HSE06 gives an Ir_Ta center in B-tantalum pentoxide a zero-phonon line for electron capture in charge state 0 of 2.52 eV, a Franck–Condon shift for electron capture at charge 0 of 0.96 eV, an average phonon energy for electron capture in charge state 0 of 85 meV, a Huang–Rhys factor S (lower bound, electron capture, q = 0) of 11.4, a classical CC-diagram barrier to nonradiative electron trapping by a defect of charge 0 of 0.62 eV and a photoluminescence peak energy for radiative recombination of a conduction-band electron with the defect in charge state 0 of 1.55 eV. rev-vdW-DF2 predicts that SiI4 adsorbed on Si-terminated CoSi2(111) (remark: this method missed its lab check on binding energies) has an adsorption Gibbs free energy ΔG_ads(T, p) at T = 200 °C and p = 10 Pa, harmonic approximation of 0.61 eV, an adsorption Gibbs free energy ΔG_ads(T, p) at T = 300 °C and p = 10 Pa, harmonic approximation of 0.88 eV and an adsorption Gibbs free energy ΔG_ads(T, p) at T = 400 °C and p = 10 Pa, harmonic approximation of 1.14 eV. r2SCAN+rVV10 predicts that ZrO2:(La,Mo) in the polar Pca2₁ phase, on 6.25% and 3.12% of cation sites respectively (stress-free, one quasi-random Zr29La2MoO64 cell, single domain, axis 1 the long one and 3 along the polarization as counted from fluorite) (remark: not checked against measurements) has a stiffness coefficient C11 of 292 GPa, a stiffness coefficient C22 of 353 GPa, a stiffness coefficient C33 of 342 GPa, a stiffness coefficient C23 of 115 GPa, a stiffness coefficient C13 of 85 GPa and a stiffness coefficient C12 of 113 GPa. r2SCAN+rVV10 on rescaled r2SCAN geometries gives H at a vacancy trap on the Ir sublattice of intermetallic IrAl (Pm-3m) (H next to 1 Ir and 4 Al) (remark: not checked against measurements; the real crystal is probably full of vacancies, unlike this ideal one) a ZPE-uncorrected E_bind(H_i–vacancy) with attraction taken as positive of 0.99 eV and an Eb(H–vacancy) for interstitial H (positive = bound, incl. r²SCAN ZPE) of 0.97 eV. RPBE//rev-vdW-DF2 predicts that (CH3)3CN on Si-terminated Mo5Si3(110) (remark: the same calculation in rev-vdW-DF2 missed its lab check) has a formation energy E_f with respect to gaseous CH4, NH3 and H2 of 3.43 eV. B3LYP-D4/C-PCM gives the second intermediate in the aqueous cleavage of the Ge-Si bond of Ge(OSiH3)2(SiH3)-SiH3 (a cluster model of SiGe under its native oxide) by HF2⁻ (3 further explicit waters, etchant at 1 mol/L, associative path; at this point: with the bond broken and a new group on the center) a Ge–Si distance to the leaving group of 3.908 angstrom, a Ge–F distance to the incoming group of 1.805 angstrom and an entering group–reaction centre–leaving group bond angle of 170 °. r²SCAN gives the Σ21 (111) twist grain boundary in diamond-cubic Si (remark: not checked against measurements; the cut leaves faces that lie above the crystal's plain ones) a work of separation into two free surfaces of 2.74 J/m^2. rev-vdW-DF2//r2SCAN+rVV10 predicts that the reaction O-H* + SiHCl3 → O-SiHCl2* + HCl on NH2/OH/NH-terminated amorphous Si2N2O (1.7, 3.4 and 3.4 groups/nm², respectively) (1.18 nm² cell) (remark: r2SCAN+rVV10 missed its lab check on barriers; includes a surface proton's move; its edge-sharing tetrahedra may be unusually reactive; one patch of a glass that a learned potential made; the slab has a lower form) has a reaction barrier from the adsorbed state of 0.29 eV.